When the reaction SiH3N(CH3)2* → SiH2N(CH3)2* + H* on Si-terminated tetragonal WSi2(112) precovered with 9.6 CO per nm² (1.24 nm² cell) is calculated with r2SCAN+rVV10//rev-vdW-DF2 (remark: the same calculation in rev-vdW-DF2 missed its lab check on clean surfaces' barriers; the layer has a lower arrangement that the search missed; the barrier may be far too high, as the path may not begin at the reactant's lowest pose; the saddle has no imaginary mode on a rigid slab; the surface itself rearranges; counts from the reactant's rearranged layer; the search may have missed a lower arrangement of the layer; may include a further rebuilding of the surface; the layer is metastable), the change in transition-state energy from the clean surface, with both energies relative to the gas is 1.34 eV. We ran RPBE on a Si dangling bond (backed by two Si and one Ge, a centre of the Pb family) near the interface of SiO2 on Si0.5Ge0.5(001) strained to Si (0.9 Å into the Si0.5Ge0.5 from interface 1, total charge 0, reaction: Si-H + H′2 → Si-H′ + HH′) (remark: one path at one site in one model; the products have a lower arrangement; the same calculation in HSE06 missed its lab check) and found that its activation energy of the reverse reaction is 2.26 eV and its energy difference between final and initial states, E_f − E_i is 0.13 eV. We ran RPBE on a single Ir atom adsorbed on Fe(100) and found that its closest Fe separation at the energetically most favourable adsorption site is 2.46 Å, its height above the topmost atom of the clean surface at the most stable adsorption site is 1.46 Å, its Bader charge q in the most favorable site is -0.84 e and its adatom spin moment magnitude (Hirshfeld) at the preferred adsorption site is 1.32 μ_B. We ran DFT (r2SCAN) on tungsten interstitial in amorphous Cu₅₀Zr₅₀ (atom relaxed after insertion at the largest voids, unweighted mean over sites) (remark: a learned potential made the glass) and found that its Bader charge of W at the saddle point of the lowest-barrier hop is -1.28 e, its V_Bader(W) at the lowest-barrier saddle point is 23.8 Å3, its local magnetic moment of W at the transition state of the lowest-barrier jump is 0 μ_B and its first-neighbor distance of W at the saddle of the hop with the lowest activation energy is 2.52 Å. We ran optB88-vdW//rev-vdW-DF2 on the reaction Ru(C2H5)Cp(CO)2* + O* → Ru(cyclo[CCHCHCHCH])(C2H5)(CO)2* + OH* on Ru(10-11) (remark: this method puts whole depositions too far uphill; a ligand is bound by another atom than usual; an adsorbate's ring lies on the surface, and has nearly left its metal) and found that its reaction energy E_rxn, non-interacting separate adsorbates is -0.95 eV. When the aqueous cleavage of the Si-O bond of Si(OSiH3)(OH)2-OH (a cluster model of SiO2) by acid hydrolysis with H3O⁺ (3 further explicit waters, etchant at 1 mol/L, associative path) is calculated with PBE0-D3(BJ)/SMD//B3LYP-D4 (remark: this method missed its lab check; the change with temperature is unreliable; probably too high, as the hydronium must stay beside the bond), the common logarithm of the transition-state theory (TST) rate per bond per second in 1 molar etchant at 80 °C is 0.9 and the common logarithm of the transition-state theory (TST) rate per bond per second in 1 molar etchant at 160 °C is 1.2. We ran DFT (r2SCAN) on ordered Al-for-Ti substitution (1 per 8 Ti sites) in titanium nitride in Fm3̄m, #225 (neutral Ti7AlN8 cell of symmetry Fm-3m, in tension along [100], other stresses relaxed) and found that its ΔV/V_0 at 1% tensile strain is 0.6 %, its ΔV/V_0 at 2.5% tensile strain is 1.6 %, its ΔV/V_0 at 5% tensile strain is 3.2 %, its ΔV/V_0 at 7.5% tensile strain is 4.9 %, its ΔV/V_0 at 10% tensile strain is 6.7 % and its ΔV/V_0 at 12.5% tensile strain is 8.4 %. We ran CCSD(T)//ωB97X-D3(BJ) on the gas-phase dissociation AcOnBu → CH3CH2CH2CH2OCO + CH3 (parent molecule: butyl acetate) (remark: not checked against measurements) and found that its BDE(0 K) is 3.99 eV. When Ti_Al in zinc-blende aluminum arsenide in F4̄3m, #216 (net spin moment: 1 μB for charge 0, 2 μB for charge -1) is calculated with DFT (r2SCAN) (remark: such barriers missed their lab check, and real ones can be far lower), the classical electron trapping barrier from configuration-coordinate potential energy curves, defect charge 0 before capture is 0.06 eV and the Marcus barrier for electron capture in charge state 0 is 0.05 eV. When 2H-stacked MoTe₂ (P63/mmc) in which arsenic substitutes for 1% of the tellurium atoms (impurity density 2.6×10²⁰ cm⁻³) (bulk layered structure, periodically repeated neutral impurities, r2SCAN+rVV10 lattice of the pure host, spin-orbit coupling not included) is calculated with r2SCAN on r2SCAN+rVV10 geometries (remark: not checked against measurements), the shift of the valence band maximum on doping, referenced to the host atomic cores is 0.060 eV, the remaining spectral weight at the top of the valence band is 84 %, the As character of the VBM is 3.7 %, the VBM spin splitting (minority − majority) is 0.014 eV, the doping-induced conduction band edge shift (aligned at the host cores) is 0.014 eV and the Bloch spectral weight of the CB edge is 99 %. We ran LAK on r2SCAN geometries on an O atom (bonded to 1 In and 3 Zn; 2.73 Å from the defect) at an O vacancy holding two H (charge +2; as one H on metal and a hydroxyl; the missing O was bonded to 3 In and 1 Zn; nearest metals In at 2.1 Å, In at 2.1 Å, Zn at 2.5 Å, In at 2.6 Å and Zn at 3.2 Å) in a-In–Ga–Zn–O with cation ratio In:Ga:Zn = 2:1:3 (remark: such values missed their lab check; a learned potential made the glass) and found that its C_Q(¹⁷O) is -0.73 MHz. When the third transition state in the aqueous oxidation of the Si-Si bond of SiHF2-SiH3 (a cluster model of silicon) by H2O2 with F⁻ (3 further explicit waters, etchant at 1 mol/L, its parts already together, multistep oxidation; at this point: Si-O forms, Si-Si breaks, O-O breaks and 3 H transfers) is calculated with B3LYP-D4/C-PCM, the length of the Si–Si bond to the leaving group is 2.465 Å and the imaginary-mode frequency ν_i (magnitude) is 347 cm⁻¹. We ran PBEsol ΔSCF on r2SCAN+rVV10 geometries on a C atom (in C6H18AlN3; bonded to 3 H and N; C-N 1.49 Å; one of 2 alike) of reacted Al(NMe2)3 (turned into C6H18AlClN3 (with Cl from the slab, on Si)) on (2×1)-reconstructed Si(100) surface with each dimer atom capped by one Cl (adsorption density 0.85 nm⁻²) (remark: its lab check passed, but had no case like this; other products may be lower) and found that its C 1s binding energy (referenced to the vacuum level of the adsorbate-free surface, calibrated to one measured line) is 290.45 eV. We ran DFT (r2SCAN) on the La_Hf–Fᵢ center in baddeleyite-type hafnium oxide (charge -2, atom: Hf with 7 O at 2.00 to 2.32 Å and 1 F at 2.24 Å, 2.2 Å from the defect) and found that its ground-state Bader charge of Hf is 2.65 e and its shift in the QTAIM atomic charge of Hf from its value in the defect-free crystal is 0.00 e. When the complexation of aqueous TaO(OH)₃(H₂O)₂ by C₆H₁₅NO₃ to form Ta(C₆H₁₂NO₃)(OH)₂ plus 4 H₂O (ligand, in any protonation state: triethanolamine) is calculated with ωB97M-V/C-PCM//B3LYP-D4 with no outer waters (remark: not checked against measurements, and ωB97M-V/SMD's mean absolute error on binding constants is 9.3 log units), the log K at 25 °C is 16.9. We ran DFT (PBEsol) on Zr solute at the Σ13 (431)/[1̄11] symmetrical tilt grain boundary of bcc Mo (solute coverage of one atom per 1.01 nm²) (remark: only its sign in r2SCAN was checked against measurements) and found that its change in ideal work of separation per segregant atom, Rice-Wang thermodynamic model, segregant remaining at its as-fractured site (negative if embrittling) is -0.12 eV. When cyclo[CH(SiI₂)CHCHCHCH]* → cyclo[CH(SiI)CHCHCHCH]* + I* on the Mo/Si-terminated tetragonal MoSi₂(110) surface is calculated with harmonic transition-state theory on RPBE//rev-vdW-DF2 (remark: the saddle has no imaginary mode on a rigid slab), the decadic logarithm of the forward rate coefficient in s⁻¹ at 200 °C is 5.0, the decadic logarithm of the forward rate coefficient in s⁻¹ at 300 °C is 6.3, the decadic logarithm of the forward rate coefficient in s⁻¹ at 400 °C is 7.2 and the log10 of the reverse reaction rate per site in s⁻¹ at unit coverages and 300 °C is 5.6. We ran PBE0-D3(BJ)/SMD//B3LYP-D4 on the aqueous cleavage of the Si-O bond of Si(OH)3-OSn(OH)3 (a cluster model of a silicate of Sn) by OH⁻ (3 further explicit waters, etchant at 1 mol/L, associative path) (remark: this method missed its lab check; the metal has fewer neighbors than in many solids, so may react far more easily than its film; the metal may hold too few waters; forms with a further bridge, which can be much lower, were left out) and found that its effective activation Gibbs energy at 25 °C (maximum rise above the lowest preceding minimum, reactants included) is 74.4 kJ mol⁻¹ and its common logarithm of the transition-state theory (TST) rate per bond per second in 1 molar etchant at 25 °C is -0.2. We ran hybrid DFT (HSE06) on the C_Si–C_Si center in 4H-silicon carbide (lowest-energy configuration for each charge state) (remark: not checked against measurements) and found that its lowest of the three principal elastic dipole components, charge +1, Fermi level pinned to the VBM (positive = lattice dilation) is -31.3 eV, its P_2 (principal elastic dipole components ordered P_1 ≤ P_2 ≤ P_3, positive = expansive), q = +1, E_F = E_VBM is -26.1 eV and its highest elastic dipole principal value for the defect with charge +1, Fermi level at the top of the valence band (expansion positive) is -10.8 eV. We ran DFT (PBEsol) on wurtzite Zn0.67Mg0.33O with Se on 8.33% of the anion sites (stress-free, one quasi-random Zn32Mg16O44Se4 cell, uniform polarization reversal through the layered hexagonal structure) (remark: not checked against measurements) and found that its barrier height for polarization switching is 110.7 meV per formula unit, its energy difference between the reversed and initial states at fixed dopant positions is 7.9 meV per formula unit and its ferroelectric polarization P_s along c, half of the total reversal 2P_s is 78.6 μC/cm2. When the Ge_Al–Ge_Al center in wurtzite aluminum nitride (charge +1, spin 1/2, about Cs symmetry, nucleus: N with 3 Al at 1.87 to 1.91 Å and 1 Ge at 1.96 Å, 1.96 Å from the atom with the most spin) is calculated with DD-PBE0 on HSE06 geometries (remark: this charge is never the stable one), the ¹⁴N Fermi contact hyperfine constant is 62.9 MHz, the dipolar hyperfine coupling T of ¹⁴N (A∥ = A_iso + 2T) is 5.99 MHz, the ¹⁴N nuclear quadrupole coupling constant is 1.50 MHz and the net unpaired spin inside the atomic Voronoi polyhedron is 0.132 electrons. When gaseous RuBr2(CO)4 (name: dibromotetracarbonylruthenium) is calculated with G0W0@ωB97X-D3(BJ)//ωB97X-D3(BJ) (remark: not checked against measurements), the binding energy of occupied level 1, counted from the highest, with levels of like energy grouped is 9.3 eV, the binding energy of occupied level 2, counted from the highest, with levels of like energy grouped is 9.4 eV, the binding energy of occupied level 3, counted from the highest, with levels of like energy grouped is 9.4 eV, the binding energy of occupied level 4, counted from the highest, with levels of like energy grouped is 9.6 eV, the binding energy of occupied level 5, counted from the highest, with levels of like energy grouped is 11.1 eV and the binding energy of occupied level 6, counted from the highest, with levels of like energy grouped is 11.4 eV. We ran optB88-vdW on rev-vdW-DF2 geometries on an ordered monolayer of the alkyne C8H6 (R-C≡CH → RCC* + ½ H2, R = phenyl) on adsorbate-free Al(111) surface (areal density 4.15 nm⁻², 2-molecule supercell) (remark: this kind of calculation missed its lab check; such changes were mostly too negative; noisy by about 0.05 eV; a thicker slab binds a little more weakly) and found that its ΔΦ is -0.78 eV. When the reaction NH2* → NH* + H* (decomposition of an adsorbed fragment; the group's H moves to a surface N atom that is three or more bonds from its site, and its N atom bonds to a surface In atom that is two bonds from its site) at two bonded surface atoms (In-NH2 and N-H) on otherwise clean InN(10-10) (1.61 nm² cell) is calculated with RPBE//r2SCAN+rVV10 (remark: r2SCAN+rVV10 missed its lab check on barriers; the surface rearranged as it relaxed), the forward reaction barrier, E_a,fwd is 1.44 eV and the reverse reaction barrier is 1.28 eV.